{"formula": "vacancy-ordered double perovskite rubidium hexachlorotitanate", "sg": "No. 225", "xc": "DFT-HSE06", "calculated band gap [eV]": 3.46}
{"formula": "Ca2PI", "sg": "R-3m", "xc": "an optimally tuned hybrid with spin-orbit coupling", "calculated band gap [eV]": 2.75}